Calculated properties

DFT-PBEsol run on orthorhombic BaAu₂SiSe₄ (#23), neutral point defect Si_Au, 32 atoms/cell (remark: doubtful: the moment doesn't fit the electron count, so bands are partly filled on this k-mesh) finished: total spin moment per cell = 0.812 Bohr magnetons, largest local magnetic moment (spin contribution) = 0.135 Bohr magnetons